Calculated properties

Crystal & System & Functional & Remark & Result \\
\hline
an O vacancy with added 2 H near the interface of SiO2 on the polar faces of GaN & 2.5 Å into the amorphous SiO2 from interface 1, the Ga face, (0001), of GaN against SiO2 & DFT-HSE06 & one site in one model; the defect moves or rebonds away from this site; not checked against measurements & reaction energy ΔE of passivation by atom exchange with H₂ molecules, for a Fermi level in the middle of the GaN band gap (ΔE < 0 if exothermic) -1.18 eV \\
O on N's site with added H near the interface of Al2O3 on Al0.25Ga0.75N(0001) & 3.6 Å into the Al0.25Ga0.75N from interface 1, the Ga face, (0001), of Al0.25Ga0.75N against Al2O3 & DFT-r2SCAN & one site in one model; not checked against measurements & reaction energy ΔE of passivation by atom exchange with H₂ molecules, for a Fermi level in the middle of the Al₀.₂₅Ga₀.₇₅N band gap (ΔE < 0 if exothermic) 1.48 eV \\
Si vacancy with added 4 H near the interface of pseudomorphic Si0.75Ge0.25 on Si(001) & 3.4 Å into the Si from interface 1 & DFT-r2SCAN & one site in one model; not checked against measurements & reaction energy ΔE of passivation by atom exchange with H₂ molecules, for a Fermi level in the middle of the Si₀.₇₅Ge₀.₂₅ band gap (ΔE < 0 if exothermic) -2.90 eV \\
Pt substituting for Si, plus added H, near the SiO₂/Si(001) interface in structural model 3 & 3.4 Å into the Si from interface 1 & DFT-r2SCAN & one site in one model; not checked against measurements & defect passivation energy with chemical potentials set by H₂ molecules (Fermi energy at Si midgap, negative if exothermic) -0.06 eV \\